{"formula": "potassium", "sg": "No. 229", "case": "(001) surface, 7.8 Å thick", "xc": "DFT (PBEsol)", "remark": "doubtful", "nearest-neighbor distance averaged over all atoms [Å]": 4.530, "minimum distance between any two atoms [Å]": 4.530}
{"formula": "rock-salt NbC", "sg": "Fm-3m", "case": "(110) surface, 12.6 Å film", "xc": "DFT (PBEsol)", "nearest-neighbor distance averaged over all atoms [Å]": 2.169, "distance between the top and bottom atomic planes of the slab [Å]": 10.99, "minimum distance between any two atoms [Å]": 2.079}
{"formula": "GaAlInSe₂S", "case": "2D sheet", "xc": "DFT (r2SCAN)", "nearest-neighbor distance averaged over all atoms [Å]": 2.422, "geometric thickness (center to center of the outermost atoms) [Å]": 5.233, "unit cell dimension a [Å]": 3.790, "lattice constant b [Å]": 19.74, "mean bond length at the Ga site for 4-fold coordination [Å]": 2.470, "mean bond length at the Al site for 4-fold coordination [Å]": 2.424}
{"formula": "HZO", "sg": "No. 7", "case": "(010) surface, 5.3 Å thick", "xc": "DFT (PBE)", "nearest-neighbor distance averaged over all atoms [Å]": 2.002, "distance between the top and bottom atomic planes of the slab [Å]": 4.548, "minimum distance between any two atoms [Å]": 1.985}
{"formula": "rock-salt hafnium carbide", "sg": "No. 225", "case": "(001) surface, 4.7 Å thick", "xc": "DFT (PBE)", "nearest-neighbor distance averaged over all atoms [Å]": 2.211, "distance between the top and bottom atomic planes of the slab [Å]": 2.242, "minimum distance between any two atoms [Å]": 2.211}
{"formula": "Li2O", "sg": "Fm-3m", "case": "(111) surface, 13.2 Å film", "xc": "DFT (PBEsol)", "nearest-neighbor distance averaged over all atoms [Å]": 1.978, "distance between the top and bottom atomic planes of the slab [Å]": 11.83, "minimum distance between any two atoms [Å]": 1.969}
{"formula": "metacinnabar (mercury sulfide)", "case": "(110) surface, 4.2 Å thick", "xc": "DFT (PBEsol)", "nearest-neighbor distance averaged over all atoms [Å]": 2.460, "distance between the top and bottom atomic planes of the slab [Å]": 2.448, "minimum distance between any two atoms [Å]": 2.460}
{"formula": "Ga₂NAs", "sg": "No. 31", "case": "(100) surface, 3.6 Å thick", "xc": "DFT (r2SCAN)", "nearest-neighbor distance averaged over all atoms [Å]": 1.993, "distance between the top and bottom atomic planes of the slab [Å]": 2.952, "minimum distance between any two atoms [Å]": 1.852}